Simulation summary

## Ba2TiS4 [P21/c]
r²SCAN+rVV10 results
electron DOS effective mass: 3.0 m_0
N_C (300 K): 1.3e+20 per cm³
gap to the next-higher conduction band: 0.00 eV
effective mass (holes): 3.0 m_0
valence-band density-of-states effective mass: 7.5 m_0
effective density of states in the valence band at 300 K: 5.2e+20 per cm³

## Cs₂FeO₄ (cesium ferrate) [Pnma, orthorhombic]
r²SCAN+U results
electron DOS effective mass: 6.1 m_0
N_C (300 K): 3.7e+20 per cm³
separation between the lowest conduction band and the next one of the same spin: 0.00 eV
ΔE from CBM to opposite-spin CBM: 0.22 eV
effective mass (holes): 13 m_0
valence-band density-of-states effective mass: 10 m_0

## CrZr6I12 [R-3]
r²SCAN+rVV10 results
electron DOS effective mass: 5.0 m_0
N_C (300 K): 2.8e+20 per cm³
gap to the next-higher conduction band: 0.52 eV
effective mass (holes): 6.7 m_0
valence-band density-of-states effective mass: 10 m_0
effective density of states in the valence band at 300 K: 8.4e+20 per cm³

## BaAl2S4 [I422]
r²SCAN+rVV10 results
electron DOS effective mass: 0.68 m_0
N_C (300 K): 1.4e+19 per cm³
gap to the next-higher conduction band: 0.87 eV
effective mass (holes): 2.0 m_0
valence-band density-of-states effective mass: 3.1 m_0
effective density of states in the valence band at 300 K: 1.4e+20 per cm³

## Na₂Ag₂PuSe₄ [C2/m, monoclinic]
r2SCAN results
electron DOS effective mass: 10 m_0
N_C (300 K): 8.4e+20 per cm³
separation between the lowest conduction band and the next one of the same spin: 0.08 eV
effective mass (holes): 1.2 m_0
valence-band density-of-states effective mass: 2.6 m_0
effective density of states in the valence band at 300 K: 1e+20 per cm³

## Li₂CrCl₄ [C2/c, monoclinic]
r²SCAN+U results
electron DOS effective mass: 4.2 m_0
N_C (300 K): 2.2e+20 per cm³
separation between the lowest conduction band and the next one of the same spin: 2.05 eV
effective mass (holes): 8.1 m_0
valence-band density-of-states effective mass: 7.4 m_0
effective density of states in the valence band at 300 K: 5.1e+20 per cm³

## CsMnICl6 [C2]
r²SCAN+U+rVV10 results
electron DOS effective mass: 9.1 m_0
N_C (300 K): 6.9e+20 per cm³
separation between the lowest conduction band and the next one of the same spin: 0.77 eV
ΔE from CBM to opposite-spin CBM: 1.92 eV
effective mass (holes): 2.9 m_0
valence-band density-of-states effective mass: 6.8 m_0

## LuAlO₃ (LuAP) [I4/mcm, tetragonal]
r2SCAN results
electron DOS effective mass: 0.73 m_0
N_C (300 K): 1.6e+19 per cm³
gap to the next-higher conduction band: 0.98 eV
effective mass (holes): 3.1 m_0
valence-band density-of-states effective mass: 12 m_0
effective density of states in the valence band at 300 K: 9.8e+20 per cm³

## KBaHgAs [F4̄3m, cubic]
r²SCAN+rVV10 results
electron DOS effective mass: 1.2 m_0
N_C (300 K): 3.2e+19 per cm³
gap to the next-higher conduction band: 1.30 eV
effective mass (holes): 0.45 m_0
valence-band density-of-states effective mass: 2.1 m_0
effective density of states in the valence band at 300 K: 7.8e+19 per cm³

## C14H11N3S2 [P-1]
r²SCAN+rVV10 results
electron DOS effective mass: 5.1 m_0
N_C (300 K): 2.9e+20 per cm³
gap to the next-higher conduction band: 0.06 eV
effective mass (holes): 6.6 m_0
valence-band density-of-states effective mass: 5.8 m_0
effective density of states in the valence band at 300 K: 3.5e+20 per cm³

## Li₂Mn₃AlO₈ [C2/m, monoclinic]
r²SCAN+U results
electron DOS effective mass: 2.0 m_0
N_C (300 K): 7.2e+19 per cm³
separation between the lowest conduction band and the next one of the same spin: 0.09 eV
effective mass (holes): 2.5 m_0
valence-band density-of-states effective mass: 4.1 m_0
effective density of states in the valence band at 300 K: 2.1e+20 per cm³

## Rb₄HgAs₂ [R3̄m, rhombohedral]
r²SCAN+rVV10 results
electron DOS effective mass: 0.28 m_0
N_C (300 K): 3.7e+18 per cm³
gap to the next-higher conduction band: 1.59 eV
effective mass (holes): 2.7 m_0
valence-band density-of-states effective mass: 5.9 m_0
effective density of states in the valence band at 300 K: 3.6e+20 per cm³

## BiGaAl₂O₆ [C2/c, monoclinic]
r2SCAN results
electron DOS effective mass: 3.3 m_0
N_C (300 K): 1.5e+20 per cm³
gap to the next-higher conduction band: 0.81 eV
effective mass (holes): 3.9 m_0
valence-band density-of-states effective mass: 6.6 m_0
effective density of states in the valence band at 300 K: 4.3e+20 per cm³

## Tl₂Ag₂ThS₄ [C2/m, monoclinic]
r²SCAN+rVV10 results
electron DOS effective mass: 0.38 m_0
N_C (300 K): 5.8e+18 per cm³
gap to the next-higher conduction band: 1.11 eV
effective mass (holes): 1.8 m_0
valence-band density-of-states effective mass: 2.3 m_0
effective density of states in the valence band at 300 K: 8.5e+19 per cm³

## ZrGeF₆ [Fm3̄m, cubic]
r2SCAN results
electron DOS effective mass: 4.6 m_0
N_C (300 K): 2.5e+20 per cm³
gap to the next-higher conduction band: 0.13 eV
effective mass (holes): 0.75 m_0
valence-band density-of-states effective mass: 1.9 m_0
effective density of states in the valence band at 300 K: 6.3e+19 per cm³

## FrMnMo₂O₈ [C2/m, monoclinic]
r²SCAN+U results
electron DOS effective mass: 11 m_0
N_C (300 K): 9.6e+20 per cm³
separation between the lowest conduction band and the next one of the same spin: 1.42 eV
effective mass (holes): 17 m_0
valence-band density-of-states effective mass: 8.5 m_0
effective density of states in the valence band at 300 K: 6.2e+20 per cm³